Task: estimate the WC result for RbGeI3 in Pm-3m (on the lattice of CsGeI3).
Answer: theoretical direct band gap 0.343 eV

Q: What does GGA-PBEsol give for ordered Si$_{0.5}$Ge$_{0.5}$ in #119?
A: The theoretical direct band gap is 0.464 eV.